crystal  symmetry  case  theory  remark  result
formation of the SiCl3⁺ fragment ion via e⁻ + Co(SiCl3) → Co + SiCl3⁺ + 2e⁻ in the gas phase  -  -  ωB97M-V//ωB97X-D3(BJ)  not checked against measurements  minimum energy thermochemically required for the reaction at 0 K 10.61 eV
removal of one neutral SiH3 fragment from the free Si(SiH3)Cl3⁻ ion to leave SiCl3⁻  -  -  ωB97M-V//ωB97X-D3(BJ)  not checked against measurements  ΔE_diss(0 K) 0.90 eV
isolated neutral Ca–Pd atom pair  -  lowest state found, head-on (180° c.m. scattering), c.m. energies  scalar-relativistic PBE0  not checked against measurements  classical turning point at 1 eV 1.753 Å; classical turning point at 3 eV 1.661 Å; classical turning point at 10 eV 1.489 Å; classical turning point at 30 eV 1.283 Å; classical turning point at 100 eV 1.028 Å; classical turning point at 300 eV 0.806 Å
baddeleyite-type hafnium oxide  -  substitutional Nb on the Hf site (NbHf), charge +1, atom: O with 1 Nb at 1.93 Å and 2 Hf at 2.13 to 2.21 Å, 1.9 Å from the defect  PBEsol ΔSCF on r2SCAN geometries  such values missed their lab check  O 1s binding energy shift with respect to the corresponding site in the pristine bulk 0.62 eV; O 1s XPS chemical shift vs. the mean of all oxygen sites in the defect-free crystal 0.38 eV
gold adatom on free-standing single-layer 1T-SnS2  -  -  r2SCAN+rVV10  not checked against measurements  binding energy of the free neutral atom to the sheet (positive if bound) 1.99 eV
amorphous Ga-Zn oxide (Ga:Zn = 1:2)  -  Ga atom (bonded to 4 O; 3.64 Å from the defect) at interstitial H (charge +1; as a hydroxyl; nearest metals Zn at 2.5 Å, Zn at 2.5 Å, Zn at 2.5 Å, Zn at 2.9 Å and Ga at 2.9 Å)  HSE06 on r2SCAN geometries  such values missed their lab check; a learned potential made the glass  quadrupole interaction constant C_Q of the ⁷¹Ga nucleus 17.3 MHz
polar orthorhombic (Pca21) ZrO2  -  (011) film at +1% biaxial strain, single domain, axis 1 the long one and 3 along the polarization as counted from fluorite  DFT (PBEsol)  not checked against measurements  elastic constant C44 81 GPa; elastic constant C55 78 GPa; elastic constant C66 115 GPa
pristine am-InGaZnO4 surface  -  C atom (bonded to 2 H, O and C; C-O 1.46 Å, C-C 1.51 Å) of intact adsorbed Si(OEt)4, adsorption density 0.86 nm⁻²  HSE06 ΔSCF on r2SCAN+rVV10 geometries  its lab check passed, but had no case like this; one small patch, and a learned potential made the glass; at best metastable, as a reacted form is lower  C 1s core ionization energy (relative to the vacuum level of the surface with no adsorbate, calibrated using one experimental peak) 292.49 eV
AlF3 in the amorphous phase  -  reaction Al* + PMe3(g) → Al(PMe3)* at a top Al atom (originally bonded to 5 F), 1.39 nm² surface cell  ωB97M-V//r2SCAN+rVV10  not checked against measurements; a state may be metastable; one site of one small amorphous model  reaction energy of ligand uptake -1.07 eV
isolated neutral Li–Cr atom pair  -  lowest state found, positive when the dipole vector (− to +) points toward Cr  scalar-relativistic r2SCAN  -  electric dipole moment at an internuclear distance of 0.3 Å 1.72 D; electric dipole moment at an internuclear distance of 0.35 Å 1.83 D; electric dipole moment at an internuclear distance of 0.4 Å 2.00 D; electric dipole moment at an internuclear distance of 0.45 Å 2.20 D; electric dipole moment at an internuclear distance of 0.5 Å 2.40 D; electric dipole moment at an internuclear distance of 0.6 Å 2.71 D
α-cristobalite SiO2(101) with 4.9 single silanols per nm²  -  N atom (in a molecule with no bond to the surface; bonded to 2 N; accepting 2 H bonds from O) of intact adsorbed benzotriazole, coverage 0.61 per nm²  r2SCAN ΔSCF on r2SCAN+rVV10 geometries  its lab check passed, but had no case like this  N 1s core ionization energy (relative to the vacuum level of the surface with no adsorbate, calibrated using one experimental peak) 406.34 eV
gaseous CuCp(OH)  -  name: (cyclopentadienyl)(hydroxo)copper  ωB97M-V//ωB97X-D3(BJ)  not checked against measurements  vertical IE 8.47 eV; AIE 8.24 eV
(111) face of TiN with a complete NH adlayer in the bulk-continuation nitrogen sites  -  aniline adsorbed, 0.93 nm² supercell  r2SCAN+rVV10  -  minimum interatomic distance between C of the adsorbed molecule and H of the substrate surface 2.58 Å; Bader charge of the adsorbate 0.01 e
CH3N(CH3)CHCH2* on NiSi(010) (Ni/Si termination, cell with b < a < c)  -  -  detailed balance with unit sticking on optB88-vdW//rev-vdW-DF2  the same calculation in rev-vdW-DF2 missed its lab check on binding energies  log₁₀ of the desorption rate coefficient in s⁻¹ at 200 °C -1.5; log₁₀ of the desorption rate coefficient in s⁻¹ at 300 °C 2.2; log₁₀ of the desorption rate coefficient in s⁻¹ at 400 °C 4.7
amorphous indium gallium oxide with an atomic In:Ga ratio of 1:5  -  O atom (neighbours Ga at 1.81 Å (which has 4 O), In at 2.13 Å (5 O), In at 2.13 Å (6 O); 2.44 Å from the defect) at interstitial H (charge 0; as H on metal; nearest metals Ga at 2.2 Å, In at 2.8 Å, Ga at 2.8 Å, Ga at 3.0 Å and Ga at 3.1 Å)  LAK on r2SCAN geometries  a learned potential made the glass; the structure isn't a minimum in HSE06; this form is never the stable one in HSE06  ¹⁷O isotropic hfcc -31.9 MHz; smallest-magnitude principal value of the ¹⁷O hyperfine tensor -16.9 MHz; intermediate-magnitude principal value of the ¹⁷O hyperfine tensor -17.2 MHz; principal ¹⁷O hyperfine coupling constant of largest magnitude -61.5 MHz
O vacancy in the near-interface region of amorphous Al2O3 on (001)-oriented bixbyite In2O3  -  0.1 Å into the amorphous Al2O3 from interface 1, total charge +2, reaction: H in the O vacancy + H on a nearby anion → the vacancy + H2  hybrid DFT (HSE06)  one path at one site in one model; an end point may not be fully relaxed; may include a change elsewhere in the stack; more than one step, with one saddle converged; the reactants have a lower arrangement; not checked against measurements  barrier for the forward reaction 0.12 eV
isolated neutral Al–Ni atom pair  -  lowest state found, positive when the dipole vector (− to +) points toward Ni  scalar-relativistic r2SCAN  -  electric dipole moment at an internuclear distance of 0.5 Å 1.22 D; electric dipole moment at an internuclear distance of 0.6 Å 1.58 D; electric dipole moment at an internuclear distance of 0.7 Å 3.16 D; electric dipole moment at an internuclear distance of 0.8 Å 3.62 D; electric dipole moment at an internuclear distance of 0.9 Å 1.66 D; electric dipole moment at an internuclear distance of 1 Å 2.24 D
MoSi2 (molybdenum disilicide)  I4/mmm, No. 139  Li interstitial (Li_i)  RPBE on r2SCAN geometries  not checked against measurements; may not be converged with the cell's size  solution energy of Li relative to bulk Li 3.31 eV
Al3Y  P63/mmc  0.2 at.% excess Al  PBEsol + transition-state theory with r2SCAN vibrations  the same calculation in r2SCAN missed its lab check on diffusion in compounds; a lower path may exist  Ea(Y, ⊥ c, 300 °C) for net transport, non-tracer 3.63 eV; common logarithm of the basal-plane net-transport diffusivity (not the tracer value) of yttrium in cm²/s at 100 °C -51.4; common logarithm of the basal-plane net-transport diffusivity (not the tracer value) of yttrium in cm²/s at 300 °C -34.3; common logarithm of the basal-plane net-transport diffusivity (not the tracer value) of yttrium in cm²/s at 400 °C -29.5
*SiCl3N(CH3)2 → *SiCl2N(CH3)2 + *Cl on C54-TiSi2(111) (Si-terminated)  -  -  rev-vdW-DF2  not checked against measurements  reaction energy with each species adsorbed separately -0.85 eV
Si (silicon)  Fd-3m, No. 227  periodically ordered alloy containing 1 C_Si per 16 Si lattice sites, charge-neutral Si15C cell with F-43m symmetry  DFT (PBEsol)  -  average cell edge a reduced to the host unit cell 5.303 Å
strontium-doped tetragonal Hf0.5Zr0.5O2 (space group P42/nmc) with Sr on 3.12% of its cation sites and compensating vacancies on 1.56% of its O sites  -  epitaxial constraint: polar phase (001), biaxial strain -3%, orientation of lowest energy for this phase, 1 SQS, Zr16Hf15SrO63  HSE06 on r2SCAN+rVV10 geometries  not checked against measurements  theoretical VBM–CBM gap (counting any defect levels) 5.61 eV
N at the Σ3 (111)[1-10] symmetric tilt grain boundary in bcc Mo  -  1.45 at/nm² of solute  DFT (r2SCAN)  this method missed its lab check  minimum segregation energy over all sites, relative to the most stable bulk Mo site (negative if bound) -2.46 eV
metathesis reaction SiHCl3 + SiH3N(CH3)2 → SiCl3N(CH3)2 + SiH4 in the gas phase  -  -  CCSD(T)//ωB97X-D3(BJ)  not checked against measurements; part of the path wasn't followed, so the barrier may be higher  activation enthalpy at 298 K relative to the separated reactants on the singlet surface 82.1 kJ/mol